{"formula": "MoP", "sg": "P-6m2", "case": "free-standing 3.02 nm thick (0001) film, 19 atomic layers, both faces Mo-terminated, with 5.5 H atoms/nm² adsorbed in an ordered layer on the top face", "xc": "PBEsol on rescaled r2SCAN geometries", "remark": "not checked against measurements", "adsorption energy per H atom relative to ½ H2 (negative = bound, no ZPE) [eV]": -0.98}